DFT results

optB86b-vdW gives tetragonal Cu₂Mn₂N in P4/mmm (remark: doubtful: it includes the strain energy of another functional's geometry) an energy relative to the composition-weighted average of Cu₄N and Mn₄N in their Pm-3m forms of 72.29 meV atom⁻¹. WC gives the Pt_Ge defect in L12 Ni₃Ge (substitution level 1/8) a DOS within ~0.4 eV of EF of 0.988 states/eV per atom. r2SCAN+D3(BJ) gives the neutral Sc_Y defect (site 1 of 3) in monoclinic InSc₄Y₃N₈ in Cm (32-atom cell, chemical potentials of the pure elements) an E_form of -0.47 eV. AM05 gives orthorhombic VTiNb₂S₂O₆ in Amm2 (remark: doubtful: it includes the strain energy of another functional's geometry) an energy relative to the composition-weighted average of Nb₂TiVO₈ and Nb₂TiVS₈ in their Cmmm forms of 128.2 meV atom⁻¹. r2SCAN+rVV10 predicts that orthorhombic Co₅FeZr₆ in Cmmm has a volume of 16.3 Å^3/atom. HSE predicts that Hf substituting for Ru (site 1 of 2) in 9R-BaRuO3 in R-3m (1 in 6) has a DOS within ~0.4 eV of EF of 0.317 states/eV per atom. r2SCAN+SOC gives the La_Nb defect in β-Nb₂C (substitution level 1/18) a ΔE_sub of 3.57 eV. r²SCAN predicts that rhombohedral CuAg₆(10-11) surface in R-3 (14.2 Å thick) has an E_surf of 1.14 J m-2. r²SCAN gives the neutral B_Rh defect in tetragonal Rh₂LaB₂N in I4/mmm (supercell of 30 atoms) an average outward displacement of the defect's nearest neighbors of -0.122 Å and a maximum atomic displacement in the host lattice of 0.138 Å. SCAN+rVV10 predicts that the Pb_Bi defect (site 1 of 2) in rhombohedral BiMgO₃ in R3 (doped with 25% lead) has a total spin magnetic moment of the cell of 0.999 μ_B and a largest on-site spin moment of 0.176 μ_B. HSE predicts that monoclinic PbFrSb in C2/m has a DOS within ~0.2 eV of EF of 0.103 states/eV per atom. GGA-PBEsol gives the neutral V_Fe defect (site 2 of 2) in orthorhombic Ga₆Fe₆Y in Immm (26-atom cell, chemical potentials of the pure elements) an E_form of 1.92 eV.